Calculated properties

- SnO (space group Cmce): vdW-DF3-opt2 magnetic moment per atom 0.00 μB/atom
- ordered Ag2BeSiTe3.875S0.125 (space group P1, No. 1): HSEsol magnetic moment per atom 0.00 μB/atom
- ordered Ba0.5Ca0.5HfO3 (space group I4mm, No. 107): r2SCAN meta-GGA magnetic moment per atom 0.00 μB/atom
- Ba2 Ge4 Ni5 (space group C2/m, No. 12): r2SCAN+rVV10 magnetic moment per atom 0.00 μB/atom